Computed values

P6_3mc ZnO with a substitutional H_O concentration of 8.8×10²⁰ cm⁻³ (2.08% of O sites), regular array of uncharged dopant atoms, r2SCAN-optimized cell of the undoped host, site point group 3m, spin-orbit effects omitted
functional: TASK on r2SCAN geometries
remark: the same calculation in HSE06 missed its lab check; another form is close in energy, and other methods may prefer it
theoretical energy gap change due to doping, between the band edges of host character: 0.122 eV

scandium-doped In2O3 (Ia-3) containing 9.5×10²⁰ cm⁻³ of substitutional Sc_In (3.12% of that sublattice), uncharged dopants in a regular array, each next to 6 oxygen atoms, r2SCAN lattice as before doping, point symmetry 2 at the dopant, SOC ignored
functional: TASK on r2SCAN geometries
remark: the same calculation in HSE06 missed its lab check; another form is close in energy, and other methods may prefer it
theoretical energy gap change due to doping, between the band edges of host character: 0.096 eV

Si (Fd-3m) with Sb on 3.12% of the Si sites (1.5×10²¹ cm⁻³), periodic array of neutral dopants, at the undoped r2SCAN lattice, no spin-orbit coupling
functional: TASK on r2SCAN geometries
remark: the same calculation in HSE06 missed its lab check
theoretical energy gap change due to doping, between the band edges of host character: -0.059 eV

InGaZnO4 (R3m) with Ta on 25% of the Ga sites (3.1×10²¹ cm⁻³), crystal with Ga and Zn in separate layers, periodic array of neutral dopants, at the undoped r2SCAN lattice, no spin-orbit coupling
functional: r²SCAN
remark: the same calculation in HSE06 missed its lab check; dopant states pin the Fermi level, so the carrier count is an estimate
theoretical energy gap change due to doping, between the band edges of host character: 0.175 eV

heavily calcium-doped ZnO (P63mc, 6.25% of the zinc replaced, 2.6×10²¹ dopant atoms/cm³), periodically repeated neutral dopants, lattice constants fixed at the undoped r2SCAN values, no SOC
functional: HSE06 on r2SCAN geometries
remark: this method missed its lab check
theoretical energy gap change due to doping, between the band edges of host character: 0.165 eV

substitutionally doped 2H-WS2 (P63/mmc, As on S, site fraction 6.25%, N_As = 2.3×10²¹ cm⁻³), layered crystal in bulk form, neutral dopant superlattice, r2SCAN+rVV10 cell parameters of the undoped host, SOC excluded
functional: HSE06 on r2SCAN+rVV10 geometries
remark: this method missed its lab check
theoretical energy gap change due to doping, between the band edges of host character: -0.250 eV

SnO2 (P42/mnm) with Si on 3.12% of the Sn sites (8.6×10²⁰ cm⁻³), periodic array of neutral dopants, at the undoped r2SCAN lattice, no spin-orbit coupling
functional: r²SCAN
remark: the same calculation in HSE06 missed its lab check
theoretical energy gap change due to doping, between the band edges of host character: -0.157 eV

4H-SiC (P63mc) with N on 2.08% of the C sites (1.0×10²¹ cm⁻³), periodic array of neutral dopants, site beside 4 Si (quasi-cubic), at the undoped r2SCAN lattice, site symmetry 3m, no spin-orbit coupling
functional: HSE06 on r2SCAN geometries
remark: this method missed its lab check; another form is close in energy, and other methods may prefer it
theoretical energy gap change due to doping, between the band edges of host character: -0.066 eV

P-doped Si3Ge (P-4m2, 3.12% of Ge sites substituted, 3.8×10²⁰ cm⁻³), ordered alloy phase, periodic dopants in the neutral charge state, undoped r2SCAN lattice vectors, spin-orbit effects omitted
functional: TASK on r2SCAN geometries
remark: the same calculation in HSE06 missed its lab check
theoretical energy gap change due to doping, between the band edges of host character: -0.047 eV

F-43m SiGe host with tin incorporated at 1.56% of the silicon lattice positions (3.7×10²⁰ cm⁻³), ordered alloy phase, periodic dopants in the neutral charge state, undoped r2SCAN lattice vectors, spin-orbit effects omitted
functional: LAK on r2SCAN geometries
remark: the same calculation in HSE06 missed its lab check
theoretical energy gap change due to doping, between the band edges of host character: -0.022 eV

SnO2 (P42/mnm) with Sb on 3.12% of the Sn sites (8.6×10²⁰ cm⁻³), periodic array of neutral dopants, at the undoped r2SCAN lattice, no spin-orbit coupling
functional: HSE06 on r2SCAN geometries
remark: this method missed its lab check
theoretical energy gap change due to doping, between the band edges of host character: -0.191 eV

S-doped InAs (F-43m, 6.25% of As sites substituted, 1.1×10²¹ cm⁻³), ordered doping with neutral centers, lattice parameters constrained to undoped r2SCAN+rVV10 values, excluding spin-orbit coupling
functional: r²SCAN
remark: the same calculation in HSE06 missed its lab check
theoretical energy gap change due to doping, between the band edges of host character: -0.048 eV

Si3Ge (P-4m2) with Te on 4.17% of the Si sites (1.5×10²¹ cm⁻³), ordered alloy, periodic array of neutral dopants, site beside 2 Si and 2 Ge, at the undoped r2SCAN lattice, site symmetry mm2, no spin-orbit coupling
functional: r²SCAN
remark: the same calculation in HSE06 missed its lab check; another form is close in energy, and other methods may prefer it
theoretical energy gap change due to doping, between the band edges of host character: 0.070 eV

c-Si (Fd-3m) at a substitutional As doping level of 7.7×10²⁰ cm⁻³ (atomic fraction 1.56%), periodically repeated neutral dopants, lattice constants fixed at the undoped r2SCAN values, no SOC
functional: r²SCAN
remark: the same calculation in HSE06 missed its lab check
theoretical energy gap change due to doping, between the band edges of host character: -0.013 eV

Si3Ge (P-4m2) with Ga on 4.17% of the Si sites (1.5×10²¹ cm⁻³), ordered alloy, periodic array of neutral dopants, site beside 2 Si and 2 Ge, at the undoped r2SCAN lattice, site symmetry mm2, no spin-orbit coupling
functional: HSE06 on r2SCAN geometries
remark: this method missed its lab check; another form is close in energy, and other methods may prefer it
theoretical energy gap change due to doping, between the band edges of host character: -0.121 eV

4H-SiC (P63mc) at a substitutional As doping level of 7.6×10²⁰/cm³ (1.56% of C lattice sites), periodic supercell, dopant charge state q = 0, h site next to 4 Si, undoped r2SCAN cell parameters, site point group 3m, SOC not included
functional: HSE06 on r2SCAN geometries
remark: this method missed its lab check; another form is close in energy, and other methods may prefer it
theoretical energy gap change due to doping, between the band edges of host character: -0.129 eV

SiGe (F-43m) with Bi on 3.7% of the Ge sites (8.7×10²⁰ cm⁻³), ordered alloy, periodic array of neutral dopants, at the undoped r2SCAN lattice, no spin-orbit coupling
functional: LAK on r2SCAN geometries
remark: the same calculation in HSE06 missed its lab check
theoretical energy gap change due to doping, between the band edges of host character: -0.066 eV

F-43m InAs host with boron incorporated at 3.12% of the indium lattice positions (5.6×10²⁰ cm⁻³), ordered doping with neutral centers, lattice parameters constrained to undoped r2SCAN+rVV10 values, excluding spin-orbit coupling
functional: LAK on r2SCAN geometries
remark: the same calculation in HSE06 missed its lab check
theoretical energy gap change due to doping, between the band edges of host character: -0.144 eV

GaAs (F-43m) with S on 3.12% of the As sites (6.9×10²⁰ cm⁻³), periodic array of neutral dopants, at the undoped r2SCAN lattice, no spin-orbit coupling
functional: HSE06 on r2SCAN geometries
remark: this method missed its lab check
theoretical energy gap change due to doping, between the band edges of host character: -0.107 eV

crystalline InGaZnO4 (R3m) at a substitutional Si doping level of 1.4×10²¹/cm³ (Ga-site fraction 11.1%), crystalline, Ga and Zn in distinct layers, ordered neutral dopants, lattice constants fixed at pristine r2SCAN values, SOC neglected
functional: r²SCAN
remark: the same calculation in HSE06 missed its lab check
theoretical energy gap change due to doping, between the band edges of host character: 0.005 eV

In2O3:Tl (Ia-3, 6.25% of In sites, [Tl] = 1.9×10²¹ cm⁻³), uncharged dopants in a regular array, each next to 6 oxygen atoms, r2SCAN lattice as before doping, point symmetry 2 at the dopant, SOC ignored
functional: r²SCAN
remark: the same calculation in HSE06 missed its lab check; another form is close in energy, and other methods may prefer it; other states lie between the host-like edges
theoretical energy gap change due to doping, between the band edges of host character: -0.145 eV

c-Si (Fd-3m) at a substitutional Ga doping level of 9.2×10²⁰ cm⁻³ (atomic fraction 1.85%), periodically repeated neutral dopants, lattice constants fixed at the undoped r2SCAN values, no SOC
functional: TASK on r2SCAN geometries
remark: the same calculation in HSE06 missed its lab check
theoretical energy gap change due to doping, between the band edges of host character: -0.109 eV

3C-SiC (F-43m) with P on 1.56% of the C sites (7.6×10²⁰ cm⁻³), periodic array of neutral dopants, at the undoped r2SCAN lattice, no spin-orbit coupling
functional: TASK on r2SCAN geometries
remark: the same calculation in HSE06 missed its lab check
theoretical energy gap change due to doping, between the band edges of host character: -0.075 eV

F-43m SiGe host with boron incorporated at 3.7% of the silicon lattice positions (8.7×10²⁰ cm⁻³), ordered alloy phase, periodic dopants in the neutral charge state, undoped r2SCAN lattice vectors, spin-orbit effects omitted
functional: TASK on r2SCAN geometries
remark: the same calculation in HSE06 missed its lab check
theoretical energy gap change due to doping, between the band edges of host character: -0.022 eV